First-principles data

bare Ru(0001), C atom (in C3H9Si; bonded to 3 H and Si) of reacted SiMe3Cl (split into C3H9Si (on Ru) and Cl (on Ru)), coverage 0.99 per nm² by PBEsol ΔSCF on r²SCAN+rVV10 geometries (remark: not checked against measurements; other products may be lower) → core-level C 1s binding-energy shift (relative to C bonded to 3 H and Si in gaseous SiMe3Cl, after adding the adsorbate-free surface's work function) -1.47 eV
single V atom on freestanding 1T-PtSe₂ monolayer with one Se vacancy in the top Se layer, as adsorbed, incident from above, supercell with 47 atoms in the sheet by HSE06+rVV10 on r²SCAN+rVV10 geometries → highest filled level relative to the vacuum (on the atom's side) -5.84 eV, lowest empty level relative to the vacuum (on the atom's side) -4.06 eV
decomposition of adsorbed COH to adsorbed OH and adsorbed atomic carbon on Al-terminated Al₃Ti(110) by harmonic transition-state theory on RPBE//rev-vdW-DF2 → log10 of the forward rate constant in s⁻¹ (200 °C) 7.5, log10 of the forward rate constant in s⁻¹ (300 °C) 8.4, log10 of the forward rate constant in s⁻¹ (400 °C) 9.0
acetone adsorbed on bare β-Mo2N(001), coverage 0.69 per nm², intact by r²SCAN+rVV10 (remark: the surface is metastable, as it has a lower form) → shortest bond from adsorbate C to surface Mo 2.29 Å, shortest bond from adsorbate O to surface Mo 2.14 Å, shortest bond from adsorbate H to surface Mo 2.04 Å, largest change in C-O bond length on adsorption 0.233 Å, largest change in C-H bond length on adsorption 0.033 Å, largest change in C-C bond length on adsorption 0.020 Å
dissociative ionization of gaseous Mo(CO)₂(NH₃) by electron impact to give Mo(CO)(NH₃) + CO⁺ + 2 e⁻ by ωB97M-V//ωB97X-D3(BJ) (remark: not checked against measurements; a ground state's spin is unsure) → thermochemical threshold energy at 0 K 15.92 eV
hydroxylated α-cristobalite SiO₂(101) (4.9 OH/nm², single silanols), etch step (*O)3GeF + HF(g) + H2O(g) → (*O)2GeF2 + *OH + H2O(g) (HF breaking the Ge-O back bond, with H2O as the proton's relay; Ge in place of the reacting Si atom), cell area 1.63 nm² by r²SCAN+rVV10 → highest occupied level of the slab (before the step, relative to vacuum) -8.29 eV, lowest unoccupied level of the slab (before the step, relative to vacuum) -2.00 eV
Li₄Ba₃Bi₄ (space group No. 71), structure optimized with r2SCAN, axes chosen so that c > b > a by DFT-HSE06 (remark: without dispersion, so weakly bound layers or chains may lie too far apart; its Fermi surface is small, so slight doping could change this greatly) → product ρλ of resistivity and mean free path (constant mean free path, along a) 224 ×10⁻¹⁶ Ω m², product ρλ of resistivity and mean free path (constant mean free path, along b) 87.0 ×10⁻¹⁶ Ω m², product ρλ of resistivity and mean free path (constant mean free path, along c) 2460 ×10⁻¹⁶ Ω m², product ρλ of resistivity and mean free path (constant mean free path, from the conductivity's mean over directions) 183 ×10⁻¹⁶ Ω m²
HF-covered InP(110) (4.1 HF/nm², initially bare), removal of one surface atom as InF(g), 1.47 nm² supercell by HSE06//r²SCAN+rVV10 (remark: not checked against measurements; a rebuilt layer, which a real surface needn't reach; an upper bound) → removal energy (at the easiest site found, with any ligands taken from the surface) 2.73 eV
an isolated pair of neutral Be and La atoms, lowest electronic state found, relative to the separate atoms by scalar-relativistic CCSD(T) (remark: not checked against measurements) → interaction energy (1 Å apart) 54.54 eV, interaction energy (1.1 Å apart) 36.97 eV, interaction energy (1.2 Å apart) 24.86 eV, interaction energy (1.3 Å apart) 16.68 eV, interaction energy (1.4 Å apart) 11.31 eV, interaction energy (1.5 Å apart) 7.844 eV
Mn diffusion along the coincidence interface of Cu(111) with Si-terminated 3C-SiC(111), matched at 13:9 surface cells, rotated by 13.9°, SiC strained by -1.4% and -1.4% by DFT-r2SCAN (remark: this method missed its lab check; an idealized interface) → migration barrier of the pair of substitutional Mn and a vacancy on Cu sites (along [-101]) 0.96 eV, migration barrier of the pair of substitutional Mn and a vacancy on Cu sites (along [1-21]) 0.96 eV
freestanding Hf₀.₅Zr₀.₅O₂ membrane with (001) faces and 6 cation layers, derived from the centrosymmetric Pbcn polymorph, indices based on a 5.0 × 5.7 × 5.2 Å unit cell, layered Hf/Zr ordering, 2 adsorbed H₂O per face, 28 Å² surface cell by r²SCAN+rVV10 (remark: not checked against measurements) → mean cation Bader charge in cation layer 1 (counted from the surface, mean of both faces) 2.69 e, mean cation Bader charge in cation layer 2 (counted from the surface, mean of both faces) 2.68 e, mean cation Bader charge in cation layer 3 (counted from the surface, mean of both faces) 2.68 e
CH₃CH(CH₃)NC(CH₂)NCH(CH₃)CH₃ on Si-terminated CoSi₂(111) by r²SCAN+rVV10//rev-vdW-DF2 (remark: the same calculation in rev-vdW-DF2 missed its lab check) → formation energy (against CH4(g), NH3(g) and H2(g)) 6.49 eV